Task: estimate the PBEsol result for the band of the symmetric C-H stretch of CH3 bonded to N (2 modes per cell) at the reacting site before the step O-H* + (O)2Hf(NEtMe)2* → (O)3Hf(NEtMe)* + HNEtMe (earlier: Hf(NEtMe)4 binds at O-H and loses NEtMe as HNEtMe, then the grafted group loses NEtMe as HNEtMe to another O-H) on a-SiO2 with 4.1 surface OH sites per nm² (1.5 nm² cell) (remark: one small patch, and a learned potential made the glass).
Answer: mean length of the bonds involved in the stretch 1.110 Å